Simulation summary

formula; space group; method; remark; mixing energy relative to SrPdSn3 and SrPtSn3 in the I4mm structure [meV atom⁻¹]
Sr2PdPtSn6; No. 38; LAK; doubtful: it includes the strain energy of another functional's geometry; 1.309